DFT results

amorphous InGaZnO_x (In/Ga/Zn molar ratio 4/2/3), In atom (with a share of the trapped electrons; neighbours O at 2.11, 2.19, 2.21 and 2.26 Å; nearest metal In at 2.83 Å; 3.32 Å from the defect) at interstitial H (charge -1; as a hydroxyl; nearest metals Ga at 2.4 Å, Zn at 2.6 Å, Zn at 2.8 Å, In at 2.9 Å and Ga at 3.0 Å)
functional: HSE06 ΔSCF on r²SCAN geometries
remark: not checked against measurements; a learned potential made the glass; metals trap two of the electrons, and in HSE06 such forms are almost never as stable as charge +1; without the cell's charged background, about 0.2 eV higher per unit of positive charge
core-level In 3d binding-energy shift (relative to its element's mean in the defect-free film): -0.38 eV

diamond cubic Si, tin-nitrogen pair (Sn_{Si}–Nᵢ), charge 0, spin 1/2, about Cs symmetry, nucleus: Si with 1 N at 1.76 Å and 3 Si at 2.33 to 2.44 Å, 3.05 Å from the atom with the most spin
functional: HSE06
remark: sensitive to the k-mesh
net spin on the atom (in its Voronoi cell): 0.010 electrons
net s spin on the atom (in its PAW sphere): 0.005 electrons
net p spin on the atom (in its PAW sphere): 0.002 electrons
net d spin on the atom (in its PAW sphere): 0.001 electrons

Al (Fm3̄m), unsupported Ø 0.66 nm nanowire with [110] axial orientation, made, 6 atoms in one repeat length
functional: r2SCAN
remark: not checked against measurements
excess energy over the bulk crystal (0 K): 0.688 eV/atom
excess energy per nominal surface area (0 K): 1.14 J/m²

bare NiAl(110), C atom (bonded to H and 2 C, and to Ni of the surface; one of 4 alike) of intact adsorbed CpH, coverage 1.08 per nm²
functional: r²SCAN ΔSCF on r²SCAN+rVV10 geometries
remark: its lab check passed, but had no case like this
core-level C 1s binding energy (from the Fermi level, calibrated to one measured line): 284.20 eV